With HSE, we obtain for the Nb–vacancy complex (Nb_Hf–V_O) in baddeleyite-type hafnium oxide (O site, CN = 3 (Hf), d_avg = 2.08 Å, M = 1 μB (q = +2), 0 μB (q = +1)) (remark: a lower electronic state was found; such values missed their lab check) a ΔE_rel at q = +2, initial geometry q = +1 of 1.02 eV, a SHR in charge state +2, from the geometry of charge state +1 of 37, an effective vibrational quantum ħΩ at charge +2 along the generalized coordinate Q between charge states +2 and +1 of 22 meV, a ΔE_rel at q = +1, initial geometry q = +2 of 1.01 eV, a SHR in charge state +1, from the geometry of charge state +2 of 35 and an effective vibrational quantum ħΩ at charge +1 along the generalized coordinate Q between charge states +2 and +1 of 23 meV.
With r²SCAN, we obtain for a Zn atom (bonded to 4 O; 3.55 Å from the defect) at an O vacancy holding two H (charge +2; as one H on metal and a hydroxyl; the missing O was bonded to 3 In and 1 Zn; nearest metals Zn at 1.9 Å, In at 2.2 Å, In at 2.2 Å, In at 2.7 Å and Zn at 3.3 Å) in In-Zn-O in the amorphous phase (In:Zn at. ratio 1:1) (remark: not checked against measurements; a learned potential made the glass; the structure isn't a minimum in HSE06; without the cell's charged background, about 0.2 eV higher per unit of positive charge; with the core hole its sign may differ) an initial-state contribution to the Zn 1s binding energy shift from the average over Zn atoms in the defect-free film of 0.01 eV and a defect-induced initial-state shift in the Zn 1s binding energy of the same atom of 0.05 eV.
With rev-vdW-DF2, we obtain for CH2C_ad → CHC_ad + H_ad on RhSi(011) (MnP-type, Si-terminated, axes b < a < c) a TS C···H distance (bond cleavage) of 1.54 angstrom, a ν‡ (magnitude of the imaginary frequency, fixed slab) of 861 cm^-1, a transition-state net Bader charge of the adsorbate of -1.61 e and a ZPE correction to the forward barrier of -0.14 eV.
With RPBE//rev-vdW-DF2, we obtain for CHNH2 adsorbed on the Pt(111) surface (remark: the same calculation in rev-vdW-DF2 missed its lab check) a formation energy relative to CH4(g), NH3(g) and H2(g) of 1.46 eV.
Calculations on an Al interstitial (Al_i) in PtAl (P2_13) with PBEsol + dilute-defect thermodynamics (remark: not checked against measurements; a host atom left its site as it relaxed; may not be converged with the cell's size) yield a low-T effective defect formation energy, E_f^eff, for the on-stoichiometry crystal of 4.79 eV.
Calculations on the bimolecular oxidative-addition reaction between Ni(PF3)3(g) and SiH4(g) producing NiH(SiH3)(PF3)3(g) with transition-state theory with Eckart tunneling on PBE0-D3(BJ)//ωB97X-D3(BJ) (remark: the same calculation in ωB97M-V missed its lab check on rates; part of the path wasn't followed, so the barrier may be higher; needs a change of spin, so may be far slower; may be far slower at low pressure; a path in another spin may be far faster) yield a decadic logarithm of the infinite-pressure rate coefficient in cm³ s⁻¹ molecule⁻¹ for the triplet route at 100 °C of -35.0, a decadic logarithm of the infinite-pressure rate coefficient in cm³ s⁻¹ molecule⁻¹ for the triplet route at 200 °C of -30.2, a decadic logarithm of the infinite-pressure rate coefficient in cm³ s⁻¹ molecule⁻¹ for the triplet route at 300 °C of -27.1 and a decadic logarithm of the infinite-pressure rate coefficient in cm³ s⁻¹ molecule⁻¹ for the triplet route at 400 °C of -24.8.
With scalar-relativistic PBE0, we obtain for the isolated neutral C–Cd diatomic system (lowest electronic state found, head-on collision, vs. center-of-mass energy) (remark: not checked against measurements) a minimum internuclear distance at a collision energy of 1 eV of 1.669 angstrom, a minimum internuclear distance at a collision energy of 3 eV of 1.544 angstrom, a minimum internuclear distance at a collision energy of 10 eV of 1.331 angstrom, a minimum internuclear distance at a collision energy of 30 eV of 1.091 angstrom, a minimum internuclear distance at a collision energy of 100 eV of 0.830 angstrom and a minimum internuclear distance at a collision energy of 300 eV of 0.625 angstrom.
Calculations on an O vacancy near the interface of SiO2 on the polar faces of GaN (2.5 Å into the amorphous SiO2 from interface 1, the Ga face, (0001), of GaN against SiO2, at a site bonded to 2 Si) with HSE (remark: one site in one model; a metastable level; a lower state of another sort isn't counted; the defect moves or rebonds away from this site; a charge may be bound only by the small cell; this method missed its lab check) yield a +2/+1 trap level above the GaN valence band edge of 2.52 eV, an EC − Et (+2/+1, GaN) of 0.69 eV, a +2/+1 CTL referenced to the VBM of amorphous SiO2 of 3.57 eV and a trap depth below the conduction band of amorphous SiO2, +2/+1 transition of 3.90 eV.